Relaxed structures from a DFT study of randomly placed S atoms on Al sites in CuAl2 (I4/mcm); 11.9 per 100 lattice sites, or 18% of the Al sites

They can include metastable forms, forms that only their symmetry keeps from distorting, and reference structures, such as a clean host or a free molecule. Many lattices were held, and may come from another functional. Learned potentials proposed many of the starting structures, and made any amorphous part.

A periodic cell (115 Al, 70 Cu and 25 S atoms), relaxed in PBEsol with the lattice free:
210
Lattice="-12.1451 -5.9304 4.8809 -6.1556 12.0241 -4.8834 -3.0081 -9.0097 -12.2742" pbc="T T T"
Cu -9.196 3.004 -15.966
Al -10.068 0.915 -14.71
S -8.472 -0.633 -13.817
Cu -9.112 2.897 -13.505
Cu -9.044 -2.855 -13.437
Cu -12.117 0 -13.426
S -15.803 -0.426 -13.084
Al -10.903 -4.142 -12.483
Al -5.048 -3.824 -12.308
Al -13.262 -1.876 -12.284
Al -14.155 1.162 -12.272
Al -8.064 -5.026 -12.202
Al -19.324 -1.997 -12.216
Al -6.916 -2.025 -12.172
Al -11.119 1.965 -12.213
Al -8.14 0.997 -12.127
S -4.188 -7.046 -12.013
Al -10.246 -1.071 -11.974
S -9.379 5.331 -11.431
S -14.903 -5.188 -11.327
Cu -11.894 -6.134 -11.159
Cu -8.633 -8.865 -11.124
Cu -5.96 -5.836 -11.067
Cu -18.3 -5.956 -11.032
Cu -8.966 -3.047 -11.019
Cu -15.081 -2.879 -10.976
Cu -6.019 0.077 -11.008
Cu -12.309 0.17 -10.997
Cu -9.202 2.978 -11.016
S -11.932 -2.961 -10.733
Al -17.185 -1.728 -10.098
Al -19.262 -3.759 -10.02
Al -10.644 -7.839 -9.865
Al -13.953 -7.055 -9.914
Al -7.948 -6.799 -9.871
Al -8.089 -0.992 -9.924
Al -10.189 0.995 -9.898
Al -16.295 1.085 -9.901
Al -6.72 -9.924 -9.795
Al -17.176 -7.847 -9.8
Al -16.546 -4.597 -9.794
Al -6.986 -3.92 -9.764
Al -5.047 -2 -9.817
Al -14.322 -0.788 -9.769
Al -7.191 2.015 -9.786
Al -13.188 2.178 -9.77
Al -11.282 4.029 -9.77
Al -7.867 4.886 -9.772
Al -9.961 -5.03 -9.733
Al -4.044 -4.895 -9.712
Al -10.214 -10.558 -9.384
Al -13.37 -4.22 -9.25
S -5.187 -8.261 -8.841
Cu -12.017 -6.17 -8.672
Cu -12.581 -11.922 -8.627
Cu -15.144 -8.825 -8.622
Cu -8.707 -8.815 -8.627
Cu -5.994 -5.923 -8.562
Cu -18.217 -5.806 -8.572
Cu -15.334 -2.842 -8.55
Cu -12.241 0.036 -8.558
Cu -6.159 -0.035 -8.576
Cu -18.305 0.132 -8.591
Cu -9.198 2.968 -8.597
Cu -15.3 3.106 -8.632
Cu -9.103 -2.971 -8.55
S -9.912 -0.748 -8.287
S -18.931 -2.139 -8.238
S -5.635 2.408 -8.001
Al -16.167 -0.772 -7.492
Al -14.288 1.114 -7.467
Al -11.194 2.003 -7.463
Al -13.392 4.17 -7.487
Al -10.097 5.05 -7.459
Al -14.68 -11.184 -7.406
S -11.601 -10.155 -7.376
Al -12.993 -8.233 -7.428
Al -9.997 -6.929 -7.368
Al -16.136 -6.84 -7.374
Al -8.117 -4.975 -7.367
Al -11.172 -4.041 -7.397
Al -13.215 -2.018 -7.437
Al -8.292 0.81 -7.379
Al -17.323 2.181 -7.439
Al -8.186 6.887 -7.385
Al -5.099 -3.9 -7.317
Al -7.051 -2.083 -7.347
Al -4.072 -0.908 -7.323
Al -7.272 4.016 -7.324
Al -6.975 -7.855 -7.185
Al -17.378 -3.741 -7.232
S -14.489 -5.365 -6.376
Cu -12.444 -11.934 -6.186
Cu -15.163 -8.957 -6.181
Cu -9.034 -8.908 -6.163
Cu -12.134 -6.111 -6.218
Cu -9.05 2.798 -6.155
Cu -15.293 3.047 -6.162
Cu -6.144 -5.852 -6.084
Cu -9.171 -3.043 -6.115
Cu -3.091 -2.954 -6.105
Cu -15.321 -2.834 -6.082
Cu -6.187 0.025 -6.142
Cu -12.379 0.115 -6.132
Cu -18.044 0.17 -6.111
Cu -12.228 6.072 -6.098
Cu -9.069 8.806 -6.081
Cu -6.199 5.838 -6.05
S -11.732 3.684 -5.878
S -5.068 3.818 -5.216
S -10.564 -1.356 -5.058
Al -10.18 -5.017 -4.959
Al -5.164 -2.022 -4.983
Al -17.348 -1.939 -5.024
Al -15.884 0.802 -4.997
Al -10.263 1.014 -4.966
Al -6.853 2.203 -5.003
Al -8.439 4.972 -4.986
Al -14.405 -12.793 -4.945
Al -11.162 -8.004 -4.91
Al -14.002 -7.158 -4.898
Al -8.202 -6.796 -4.919
Al -4.01 -5.005 -4.908
Al -7.078 -3.907 -4.865
Al -8.009 -1.108 -4.93
S -14.168 -0.978 -4.939
Al -2.199 -0.952 -4.891
Al -4.014 0.982 -4.926
Al -13.251 2.155 -4.91
Al -14.353 5.211 -4.914
Al -13.273 -9.974 -4.84
Al -10.187 6.951 -4.836
Al -7.194 7.705 -4.79
Al -16.174 -4.937 -4.734
S -12.696 -3.578 -3.949
Cu -15.216 -8.873 -3.651
Cu -12.175 -5.999 -3.671
Cu -6.018 -5.936 -3.677
Cu -9.098 -3.041 -3.656
Cu -3.134 -3.029 -3.672
Cu -18.103 0.01 -3.658
Cu -5.993 0.114 -3.716
Cu -12.28 0.248 -3.664
S -18.538 2.435 -3.728
Cu -9.155 2.872 -3.718
Cu -15.239 3.128 -3.73
Cu -12.282 6.242 -3.661
Cu -15.501 -2.83 -3.572
Cu -3.047 3.013 -3.592
Cu -6.361 5.644 -3.553
Cu -8.965 8.898 -3.593
S -8.529 0.551 -3.282
S -7.087 3.532 -2.885
Al -13.04 4.064 -2.734
Al -16.295 5.188 -2.705
Al -14.268 7.297 -2.578
Al -10.094 -6.865 -2.532
Al -8.125 -5.042 -2.473
Al -14.273 -4.852 -2.5
Al -6.995 -2.099 -2.483
Al -1.214 -1.912 -2.459
Al -13.352 -1.805 -2.47
Al -4.235 -1.234 -2.496
Al -11.208 2.2 -2.455
Al -10.309 4.991 -2.518
Al -11.118 8.132 -2.521
Al -13.168 -7.968 -2.393
Al -11.066 -4.044 -2.364
Al -5.073 -3.972 -2.374
Al -10.208 -0.932 -2.449
Al -14.203 1.232 -2.397
Al -13.956 -10.758 -2.262
Al -5.165 2.156 -2.3
Al -4.02 5.212 -2.344
Al -8.246 6.868 -2.285
Al -16.136 -0.767 -2.245
Al -1.907 1.228 -2.182
Al -16.875 1.841 -2.232
Cu -9.163 -2.919 -1.254
Cu -6.115 0.045 -1.31
Cu -12.189 0.112 -1.284
Cu -9.086 3.062 -1.309
Cu -15.006 3.351 -1.278
Cu -12.213 -5.971 -1.196
Cu -15.152 -2.86 -1.157
Cu -3.075 3.277 -1.247
Cu -12.202 6.12 -1.185
S -14.576 5.639 -0.919
S -3.649 0.189 -0.766
Al -8.206 -0.751 -0.382
Al -11.164 -8.008 -0.169
Al -7.115 -3.869 -0.109
Al -10.173 1.093 -0.138
Al -6.915 2.006 -0.07
S -17.14 3.12 -0.116
Al -10.175 -4.987 0.022
Al -13.221 -3.927 -0.031
Al -11.364 -1.989 -0.025
Al -1.889 -1.244 0.033
Al -13.239 2.126 -0.015
Al -14.243 -0.773 0.062
Al -16.442 0.831 0.356
S -5.908 -2.161 0.982
Cu -12.311 -5.946 1.226
Cu -9.32 -2.95 1.177
Cu -12.226 0.165 1.164
S -9.097 -0.733 1.776
Al -11.311 -3.951 2.372
Al -13.098 -1.83 2.385
Cu -12.082 -6.071 3.635

A periodic cell (115 Al, 70 Cu and 25 S atoms), relaxed in PBEsol with the lattice free:
210
Lattice="-2.9588 -3.0353 -12.3634 -2.9549 -15.0482 2.4397 -14.9871 3.0638 2.5143" pbc="T T T"
Cu -5.958 -6.089 -11.156
Cu -3.008 -3.164 -11.107
Al -6.715 -16.133 -9.979
Al -7.774 -12.983 -9.989
Al -6.785 -10.025 -10.049
Al -7.029 -4.132 -9.975
Al -4.957 -2.126 -9.953
Al -4.876 -8.101 -9.944
Al -7.848 -7.228 -9.924
Al -3.936 -5.134 -9.861
Al -9.793 -5.356 -9.817
Al -12.899 -3.683 -9.763
Al -13.957 -0.94 -9.671
S -11.087 -2.132 -9.301
S -5.039 -14.762 -9.107
Cu -8.527 -15.059 -8.757
Cu -14.814 -8.974 -8.831
S -11.336 -8.616 -8.788
Cu -9.054 -3.19 -8.794
Cu -12.071 -12.023 -8.746
Cu -5.847 -11.929 -8.67
Cu -8.763 -9.187 -8.697
Cu -5.952 -6.111 -8.687
Cu -12.081 -5.73 -8.702
Cu -17.887 -6.098 -8.624
Cu -3.032 -3.054 -8.643
Cu -15.008 -3.011 -8.605
Al -10.532 -16.522 -8.09
S -15.804 -7.09 -7.735
Al -10.066 -13.19 -7.641
Al -8.047 -5.149 -7.56
Al -6.719 -14.015 -7.48
Al -8.047 -11.303 -7.534
S -14.047 -10.96 -7.545
Al -10.619 -10.433 -7.546
Al -3.867 -6.978 -7.491
Al -14.22 -5.121 -7.479
Al -5.019 -4.063 -7.462
Al -11.053 -3.864 -7.452
Al -6.86 -8.148 -7.399
Al -13.04 -7.753 -7.44
Al -9.997 -6.966 -7.384
Al -17.032 -3.951 -7.42
Al -15.946 -0.988 -7.409
Al -12.854 -14.04 -7.313
Al -15.634 -12.857 -7.341
Al -18.834 -8.106 -7.346
S -5.284 -9.771 -6.753
S -6.683 -2.491 -6.714
S -17.017 -9.95 -6.588
S -12.457 -2.248 -6.365
S -10.997 -15.101 -6.339
Cu -8.692 -15.02 -6.33
Cu -12.19 -11.801 -6.253
Cu -14.789 -9.073 -6.261
Cu -6.038 -6.048 -6.264
Cu -8.995 -3.079 -6.27
S -9.372 -0.682 -6.277
Cu -14.884 -15.029 -6.178
Cu -17.737 -12.085 -6.185
Cu -5.919 -11.999 -6.246
Cu -8.945 -9.033 -6.222
Cu -17.805 -6.041 -6.177
Cu -12.035 -5.877 -6.233
Cu -15.019 -2.953 -6.151
Cu -3.045 -3.023 -6.171
Cu -12.195 0.069 -6.09
Al -6.833 -15.997 -5.072
Al -7.83 -13.031 -5.119
Al -8.105 -6.925 -5.06
Al -3.934 -5.218 -5.13
Al -4.939 -1.849 -5.083
Al -16.951 -14.051 -4.99
Al -4.986 -14.067 -5.013
Al -19.644 -13.335 -4.969
Al -10.281 -10.758 -4.974
Al -7.045 -10.066 -4.996
Al -11.038 -7.903 -4.993
Al -14.069 -6.926 -4.952
Al -7.145 -4.201 -4.996
Al -13.974 -13.056 -4.894
Al -18.697 -9.664 -4.873
Al -15.918 -4.952 -4.888
Al -10.024 -4.957 -4.928
Al -13.103 -4.038 -4.903
Al -16.998 -1.97 -4.906
Al -12.947 -9.809 -4.769
Al -14.272 -0.737 -4.817
Al -15.808 -11.133 -4.74
Al -10.797 -1.833 -4.733
Al -7.808 -1.14 -4.688
S -17.154 -7.856 -4.468
S -3.573 -11.398 -4
S -5.508 -8.643 -3.89
Cu -8.768 -14.906 -3.776
Cu -5.991 -6.097 -3.785
Cu -6.016 -12.045 -3.701
Cu -17.953 -11.928 -3.659
Cu -12.076 -11.939 -3.686
Cu -15.066 -8.96 -3.731
Cu -9.053 -8.985 -3.744
Cu -3.112 -9.01 -3.733
Cu -18.122 -5.912 -3.724
Cu -12.061 -5.918 -3.741
Cu -2.989 -3.043 -3.691
S -9.67 -12.66 -3.63
Cu -8.966 -3.008 -3.579
Cu -14.998 -2.947 -3.643
Cu -11.989 0.066 -3.587
S -5.359 -3.59 -3.496
S -12.746 -2.218 -3.115
Al -10.037 -6.891 -2.579
Al -4.053 -13.131 -2.456
Al -8.133 -11.106 -2.501
Al -13.066 -7.949 -2.499
Al -8.078 -5.112 -2.487
Al -17.02 -4.015 -2.465
Al -4.058 -1.064 -2.463
Al -5.017 -16.042 -2.411
Al -6.854 -14.083 -2.394
Al -19.075 -13.852 -2.383
Al -13.078 -13.923 -2.431
Al -15.986 -12.987 -2.406
Al -14.075 -11.063 -2.384
Al -17.001 -10.013 -2.391
Al -11.145 -9.883 -2.414
Al -7.199 -7.825 -2.431
Al -16.06 -6.936 -2.448
Al -3.909 -6.767 -2.427
Al -14.174 -5.061 -2.435
Al -1.925 -4.968 -2.42
Al -11.119 -3.897 -2.431
Al -16.015 -0.961 -2.417
Al -14.055 0.981 -2.409
Al -9.823 -0.758 -2.337
Al -6.864 -2.285 -2.206
Al -5.153 -9.97 -2.065
Cu -8.899 -15.062 -1.251
Cu -9.046 -8.973 -1.31
Cu -3.071 -8.889 -1.287
Cu -6.018 -5.96 -1.283
Cu -12.107 -5.896 -1.313
Cu -6.149 -0.053 -1.274
Cu -17.985 -11.99 -1.171
Cu -6.073 -12.027 -1.199
Cu -15.067 -8.966 -1.239
Cu -15.052 -3.001 -1.188
Cu -9.145 -2.994 -1.179
Cu -2.908 -2.966 -1.247
Cu -11.843 0.18 -1.157
Cu -11.998 -11.969 -1.143
S -11.183 -14.232 -0.869
Al -11.113 -7.907 -0.245
S -8.219 -0.652 -0.163
Al -4.794 -13.948 -0.071
Al -12.988 -9.91 -0.109
Al -5.005 -8.036 -0.056
Al -14.098 -6.907 -0.097
Al -2.049 -6.888 -0.063
Al -3.979 -4.976 -0.143
Al -13.929 -0.956 -0.057
Al -8.152 -12.977 -0.029
Al -3.827 -11.085 -0.015
Al -15.945 -11.012 0.029
Al -9.96 -10.932 -0.035
Al -7.046 -9.956 0.018
Al -7.989 -6.833 -0.049
Al -16.044 -4.975 0.003
Al -0.926 -4.056 -0.003
Al -12.926 -3.891 -0.005
Al -4.993 -2.108 -0.026
Al -1.89 -1.122 0.038
Al -13.02 1.983 -0.041
Al -14.013 -12.834 0.122
Al -11.139 -1.878 0.061
Al -15.858 0.952 0.084
Al -9.883 1.138 0.099
Al -6.887 -4.044 0.178
Al -16.872 -7.785 0.272
S -9.214 -4.743 0.424
Cu -9.007 -8.727 1.118
Cu -5.893 -12 1.203
Cu -14.906 -8.995 1.234
Cu -2.887 -9.019 1.15
Cu -5.867 -6.112 1.176
Cu -12.107 -5.965 1.155
Cu -8.94 -2.479 1.226
Cu -6.205 -0.141 1.151
Cu -17.944 -12.027 1.264
Cu -11.927 -11.851 1.341
Cu -14.945 -2.999 1.262
Cu -11.902 0.167 1.298
S -6.335 -14.531 1.594
Al -9.893 -6.642 2.105
S -10.802 -9.777 2.19
Al -12.627 -8.135 2.176
Al -10.996 -3.784 2.248
Al -6.843 -8.166 2.277
Al -14.131 -5.117 2.323
Al -9.762 -12.935 2.432
Al -16.964 -9.896 2.361
Al -13.005 -1.878 2.432
Al -14.058 0.911 2.53
Al -13.805 -10.748 2.557
S -7.679 -11.548 2.686
S -15.695 -6.648 3.179
Cu -17.843 -12.019 3.736
Cu -11.823 -11.939 3.742
Cu -14.503 -8.558 3.711
S -15.471 -11.41 4.056

A periodic cell (115 Al, 70 Cu and 25 S atoms), relaxed in PBEsol with the lattice free:
210
Lattice="12.0143 -5.9248 0.1295 -3.0094 -9.1577 12.4308 -3.1953 -9.013 -12.3688" pbc="T T T"
Cu -3.156 -9.108 -11.066
Al 1.299 -10.355 -10.417
Al 3.689 -12.798 -9.958
Al 6.719 -13.959 -9.89
Al -1.278 -10.047 -9.731
Al -2.056 -7.185 -9.216
Cu -0.372 -12.236 -8.707
Cu 5.857 -11.919 -8.659
S 2.231 -11.4 -8.519
Cu 8.648 -15.066 -8.447
Cu 2.779 -8.836 -8.424
Al 4.924 -14.045 -7.825
Al 1.38 -13.401 -7.462
S -1.885 -10.978 -7.517
Al 7.727 -12.93 -7.351
Al 4.182 -10.61 -7.439
Al -1.25 -14.217 -7.33
Al 6.871 -9.996 -7.323
Al 6.758 -15.959 -7.241
S -1.093 -8.093 -6.518
Cu 3.181 -14.299 -6.179
Cu 5.391 -12.269 -6.188
Cu -0.189 -5.972 -6.18
Cu -0.36 -12.128 -6.091
Cu 5.74 -17.865 -5.925
Cu 8.724 -14.867 -5.925
Cu 2.918 -8.925 -5.937
S 6.974 -13.543 -5.153
S 4.278 -16.001 -5.134
Al -1.253 -10.026 -5.045
Al 0.814 -8.056 -4.966
Al 7.87 -17.012 -4.86
Al 4.775 -10.197 -4.883
Al 3.764 -6.771 -4.926
Al -0.971 -3.969 -4.914
Al 1.233 -13.475 -4.84
Al -2.283 -13.112 -4.761
Al 7.046 -19.947 -4.684
Al 1.703 -10.651 -4.563
S 7.194 -9.804 -4.53
Al 3.692 -12.649 -4.417
Al 2.319 -17.186 -4.298
Al 6.612 -7.545 -4.251
S 0.702 -15.512 -3.937
S 9.489 -12.307 -3.763
Cu -3.059 -15.244 -3.562
Cu 6.004 -12.169 -3.567
Cu -0.279 -12.025 -3.599
Cu -0.061 -6.172 -3.636
Cu 3.138 -14.857 -3.453
Cu -3.051 -9.274 -3.541
Cu 5.998 -18.11 -3.419
Cu 9.14 -8.914 -3.433
Cu 3.495 -8.73 -3.443
S 6.831 -15.977 -2.814
Al -2.229 -17.432 -2.6
Al 1.933 -19.112 -2.477
Al -0.888 -8.359 -2.475
Al 0.895 -4.11 -2.475
Al -1.117 -14.108 -2.437
Al 2.075 -6.961 -2.406
Al -5.079 -16.268 -2.272
Al -4.03 -13.272 -2.284
Al 3.977 -11.017 -2.344
S 0.759 -10.195 -2.312
Al 4.935 -20.241 -2.152
Al 3.998 -17.125 -2.228
Al 5.21 -14.259 -2.178
Al -2.261 -11.317 -2.173
S 5.594 -8.149 -2.211
Al 11.144 -8.071 -2.176
S 3.798 -5.282 -2.166
Al 2.11 -13.025 -2.085
Al 8.088 -13.046 -2.065
Al 10.152 -10.868 -2.121
Al 7.055 -10.013 -2.084
Cu 0.005 -17.989 -1.327
Cu 2.937 -3.295 -1.265
Cu 2.711 -9.129 -1.185
Cu 0.003 -6.178 -1.174
Cu 2.722 -21.053 -1.144
Cu -0.09 -12.2 -1.122
Cu 6.025 -12.057 -1.106
Cu -2.964 -9.154 -1.12
Cu 5.673 -6.123 -1.125
Cu 5.885 -18.252 -0.995
Cu -3.041 -15.319 -1.041
Cu 3.074 -15.124 -1.005
Cu 9.059 -9.055 -0.991
S -0.538 -15.764 -0.844
Al -1.96 -19.473 -0.743
S 2.268 -17.355 -0.58
Al 7.285 -7.651 -0.081
Al -2.019 -7.151 0.015
Al 0.958 -2.148 -0.011
Al 3.761 -19.071 0.136
Al -4.061 -17.455 0.053
Al 4.721 -10.248 0.093
Al 10.026 -6.952 0.112
Al 1.828 -5.097 0.143
Al 5.056 -3.798 0.135
Al 6.925 -20.204 0.167
Al 0.731 -19.954 0.17
Al 0.92 -14.226 0.236
Al -2.187 -13.13 0.162
Al 3.981 -13.106 0.198
Al 1.977 -11.255 0.188
Al 8.085 -11.18 0.219
Al -1.04 -10.072 0.162
Al 0.828 -8.087 0.169
Al 3.711 -7.005 0.179
Al 8.175 -4.969 0.153
Al -0.985 -4.011 0.153
Al 7.934 -17.091 0.262
Al 5.073 -15.984 0.267
Al 6.93 -14.071 0.272
Cu -1.706 -17.272 0.515
Cu 2.855 -9.103 1.221
Cu 2.861 -3.047 1.225
Cu 2.679 -20.975 1.342
Cu -0.102 -12.178 1.292
Cu -0.185 -6.068 1.332
Cu 5.946 -5.901 1.268
S 5.656 -21.773 1.4
Cu 5.848 -18.091 1.407
Cu -3.127 -15.281 1.399
S 6.482 -9.316 1.441
Cu 2.936 -15.072 1.456
Cu 8.903 -15.027 1.462
Cu 5.906 -12.084 1.465
Cu 8.941 -8.978 1.452
S 0.22 -18.046 1.735
Al -4.205 -13.199 2.431
Al 0.78 -10.039 2.426
Al 3.817 -5.125 2.356
Al -2.104 -11.107 2.451
Al 9.741 -11.098 2.546
Al -1.117 -8.104 2.539
Al 4.83 -7.975 2.48
Al 1.867 -7.005 2.499
Al 0.763 -4.04 2.472
Al 4.644 -19.907 2.598
Al 6.834 -15.955 2.566
Al -1.092 -14.2 2.552
Al 1.963 -13.051 2.626
Al 3.807 -11.111 2.567
Al 10.934 -7.992 2.621
Al 8.016 -6.861 2.553
Al 4.082 -16.884 2.745
Al 0.924 -15.96 2.705
Al 4.916 -14.091 2.664
Al 7.861 -13.05 2.771
Al -2.458 -17.135 3.015
Cu 2.813 -9.043 3.61
Cu -0.16 -12.124 3.7
Cu 5.911 -6.039 3.704
Cu -3.156 -14.942 3.807
Cu -3.059 -9.124 3.818
Cu -0.115 -6.072 3.807
Cu 5.786 -12.106 3.944
Cu 8.958 -8.904 3.891
Cu 5.869 -18.101 3.973
Cu 2.931 -15.086 3.97
S -3.836 -11.487 4.192
Al 1.86 -11.056 4.758
Al 7.645 -10.731 4.805
Al 3.821 -7.091 4.821
Al 0.832 -8.168 4.904
Al 0.797 -14.247 4.96
Al -2.135 -13.096 5.005
Al -1.017 -10.084 4.998
Al 7.061 -7.76 5.021
Al 1.956 -17.148 5.139
S 10.2 -10.709 5.109
Al -2.093 -7.171 5.074
Al 6.711 -20.204 5.163
Al -1.107 -16.047 5.151
Al 4.822 -16.199 5.339
S 4.007 -12.137 5.48
S 6.623 -14.708 5.847
S 5.173 -8.961 5.948
Cu -0.092 -12.161 6.127
Cu 2.851 -9.153 6.075
Cu 6.67 -12.43 6.296
Cu -2.945 -9.069 6.336
Cu 0.081 -6.203 6.317
Cu 5.905 -18.241 6.472
Cu 2.87 -15.227 6.495
Al 2.158 -12.941 6.809
Al 0.917 -10.194 7.325
Al -1.214 -14.166 7.407
Al 4.563 -10.942 7.366
Al 1.94 -7.358 7.448
Al 7.209 -16.326 7.539
Al 4.904 -14.001 7.532
Al -2.028 -11.212 7.451
Al -0.925 -8.227 7.547
Al 7.478 -10.443 7.629
Al 8.454 -12.983 7.966
Cu -0.11 -12.31 8.646
Cu 3.019 -9.427 8.61
S 2.228 -11.705 8.742
Cu 2.578 -14.298 8.817
Cu 6.187 -12.176 8.769
Cu -2.965 -9.261 8.789
S 5.538 -15.671 9.135
Al -0.981 -10.338 9.926
Al 7.154 -14.073 10.321
S 3.808 -13.226 10.847
Cu -2.884 -9.303 11.237
